DFT results

r2SCAN run on Al3CuY2 (P63/mmc, No. 194), (10-10) face, 4.8 Å thin film finished: work function = 3.12 eV
r2SCAN run on AgAu2RhSc4 (R-3m, No. 166), (11-20) face, 7.1 Å thin film finished: work function = 3.57 eV
PBEsol run on AgMgSr6, (100) film, t_film ≈ 9 Å, surface ∥ parent {110}_tet finished: work function = 2.69 eV
HSE06 run on ScYSi (I4/mmm, No. 139), (100) face, 6.3 Å thin film finished: work function = 3.33 eV
PBEsol run on Ga2NbZr3C2 (P3m1, No. 156), (11-20) face, 4.9 Å thin film finished: work function = 3.50 eV
r2SCAN run on CuAg (P4/nmm, No. 129), (100) face, 7.1 Å thin film finished: work function = 4.13 eV
HSE06 run on Ba3Ge4 (Immm, No. 71), (010) face, 12.4 Å thin film finished: work function = 3.25 eV
HSE06 run on La2Sb (P4/nmm), (100) surface, 9.2 Å film finished: work function = 2.87 eV
HSE06 run on SnIn2Au3 (P21/m, No. 11), (010) face, 7.7 Å thin film finished: work function = 3.93 eV
r2SCAN run on Ti6C2O (P42/mnm, No. 136), (001) face, 4.6 Å thin film finished: work function = 3.52 eV
BLYP run on In2Mg2Ca3 (Immm, No. 71), (001) face, 10.5 Å thin film finished: work function = 1.31 eV
HSE06 run on ZnTa8, (110) film, around 14 angstroms thick, outermost tantalum swapped out for niobium finished: work function = 4.81 eV
PBEsol run on MoSi2-type Al2Os, (001) face, 16.6 Å thin film finished: work function = 3.29 eV
r2SCAN+rVV10 run on IrV9 (C2/m, No. 12), (010) face, 8.4 Å thin film finished: work function = 4.91 eV
WC run on NiPt5Ge3 (Amm2, No. 38), (010) face, 5.8 Å thin film finished: work function = 5.06 eV
HSE06 run on In3SbTe2 (P-3m1, No. 164), (10-10) face, 14.9 Å thin film (remark: doubtful: this k-mesh is coarse for a metal) finished: work function = 4.46 eV